First-principles data

antifluorite magnesium germanide [No. 225], substitutional Lu impurity at the Mg site, substitution level 1/32; optPBE-vdW; substitution energy -0.10 eV
La₂Au₃Cu [No. 25], substitutional Pt impurity at the Au site (next to 3 Au), substitution level 1/12; MACE-MPA-0 (machine-learned potential); substitution energy -0.43 eV
magnesium iodide (MgI₂) [No. 156], substitutional S impurity at the I site (site 3 of 6), substitution level 1/24; DFT-LDA (remark: doubtful: it includes the strain energy of another functional's geometry); substitution energy 1.92 eV
B1 lead selenide, substitutional Y impurity at the Pb site, substitution level 1/16; DFT (PBEsol) (remark: doubtful); substitution energy -2.81 eV
zinc-blende gallium phosphide, substitutional Co impurity at the Ga site, substitution level 1/27; r2SCAN meta-GGA; substitution energy 1.61 eV
Pt₃Al [No. 127], substitutional Si impurity at the Pt site (site 3 of 3), substitution level 1/24; r²SCAN+rVV10; substitution energy -0.66 eV
SrAuSi [No. 187], substitutional Cd impurity at the Au site, substitution level 1/8; r²SCAN+SOC; substitution energy 1.06 eV
Ta4Al2CN [P-3m1], S substituting for N, 1 in 4; MACE-MPA-0 (machine-learned potential); substitution energy 1.67 eV
CZTS (Cu₂ZnSnS₄) [No. 121], substitutional Ag impurity at the Zn site, substitution level 1/4; DFT (PBEsol); substitution energy 1.41 eV
magnesium dititanate (MgTi₂O₅) [No. 15], substitutional Sc impurity at the Ti site, substitution level 1/12; HSE06 hybrid DFT; substitution energy 1.90 eV
SbSeO, substitutional S impurity at the Sb site in a sheet, substitution level 1/10; MACE-MPA-0 (machine-learned potential); substitution energy 1.63 eV
SrMg4Zn [Pmma], Ag substituting for Mg (next to 6 Mg, 4 Sr and 2 Zn), 1 in 16; vdW-DF-cx (remark: doubtful: it includes the strain energy of another functional's geometry); substitution energy 0.01 eV